First-principles data

1. TlAcI, Tl$_{\mathrm{I}}^{×}$ defect in a sheet, 24-atom host supercell: BEEF-vdW IP 3.94 eV
2. SnPbMgSe$_{3}$ in P3m1, no. 156, (11$\bar{2}$0)-oriented surface, film 8.3 angstroms in thickness: TASK IP 4.91 eV
3. CuGeO3, sheet: DFT (PBEsol) IP 6.33 eV
4. SnTeS$_{4}$ in Pmn2$_{1}$, no. 31, 2D sheet, N = 2 layers: TASK IP 6.11 eV
5. Sc$_{2}$CF$_{2}$ in P$\bar{3}$m1, no. 164, 2D sheet, N = 4 layers: HSE12s IP 5.30 eV
6. Zn$_{2}$TlRbSb$_{2}$ in P$\bar{3}$m1, no. 164, (11$\bar{2}$0)-oriented surface, film 4.5 angstroms in thickness: DFT-LDA IP 4.10 eV
7. BiLi$_{9}$Sb$_{2}$ in Immm, no. 71, (001)-oriented surface, film 20.8 angstroms in thickness: LAK IP 3.76 eV
8. V$_{2}$ZrCaO$_{8}$ in I$\bar{4}$m2, no. 119, (100)-oriented surface, film 3.5 angstroms in thickness: r2SCAN+D3(BJ)-ATM IP 7.40 eV
9. Bi$_{2}$AlIn in I$\bar{4}$2d, no. 122, (110)-oriented surface, film 4.6 angstroms in thickness: vdW-DF3-opt1 IP 4.71 eV
10. Sn in P6$_{3}$/mmc, no. 194, (0001)-oriented surface, 15.1 Å layer with hydrogen surface passivation: r2SCAN meta-GGA IP 4.58 eV
11. BeCsF$_{3}$ in P2$_{1}$2$_{1}$2$_{1}$, no. 19, (001)-oriented surface, film 19.4 angstroms in thickness: HSE06 hybrid DFT IP 8.70 eV
12. HfCs$_{2}$Cl$_{4}$Br$_{2}$ in C2/m, no. 12, (100)-oriented surface, film 6.4 angstroms in thickness: DFT (PBEsol) IP 5.99 eV